{"formula": "tetragonal Co2BeZn", "sg": "P4/mmm, tetragonal", "case": "(102) facet, slab: large", "xc": "DFT-r2SCAN", "adsorption energy of H by r2SCAN [eV]": -0.78}
{"formula": "Ni4Ga2Ge5", "sg": "R-3m", "case": "slab: large", "xc": "DFT-r2SCAN", "remark": "−0.01 eV on another face", "adsorption energy of H by r2SCAN [eV]": -0.28}
{"formula": "monoclinic Ti3Ru3Pt2", "sg": "P2/m, monoclinic", "case": "(001) facet, slab: large", "xc": "DFT-r2SCAN", "adsorption energy of H by r2SCAN [eV]": -0.25, "adsorption energy of OH by r2SCAN [eV]": 0.60, "adsorption energy of H less that of OH by r2SCAN [eV]": -0.84}
{"formula": "orthorhombic LaNiSn", "sg": "Pnma, orthorhombic", "case": "(101) facet", "xc": "DFT-r2SCAN", "adsorption energy of H by r2SCAN [eV]": -0.86, "adsorption energy of NH2 by r2SCAN [eV]": -1.15, "adsorption energy of H less that of NH2 by r2SCAN [eV]": 0.29}